Simulation summary

a free-standing (001) slab of polar orthorhombic (Pca21) Hf0.5Zr0.5O2 with 6 cation layers (polar axis c, Hf and Zr in alternate planes, with 1 × (F⁻ added on the positive face and O replaced by F on the negative face) per 26 Å² cell) was studied in HSE06 on r²SCAN+rVV10 geometries (remark: not checked against measurements; the k-mesh can miss a band edge), where its Eea relative to the bulk conduction-band edge (positively polarised face) equals 1.79 eV and its E_vac − E_CBM(bulk) at the negative polar face equals 2.68 eV.

an unsupported 12-cation-layer HfO2 (100) slab cleaved from the monoclinic P21/c phase (bare) was studied in one-shot HSE06 on r²SCAN+rVV10 orbitals and geometries (remark: not checked against measurements; the k-mesh can miss a band edge), where its EA (bulk band edge, mean of both faces) equals 2.90 eV.

an unsupported 6-cation-layer ZrO2 (100) slab cleaved from the monoclinic P21/c phase (with 1 × (O added as a peroxide) on each face per 28 Å² cell) was studied in r²SCAN+rVV10 (remark: not checked against measurements; the k-mesh can miss a band edge), where its EA (bulk band edge, mean of both faces) equals 3.74 eV.